Gd4MgRh (space group F-43m); r2SCAN meta-GGA; mean Bader charge (Mg): -0.64 e
orthorhombic Mg7Pt2Au2 (space group No. 44); r2SCAN meta-GGA; field gradient Vzz (Pt): -6.58 ×10²¹ V/m²; field gradient's asymmetry (Pt): 0.41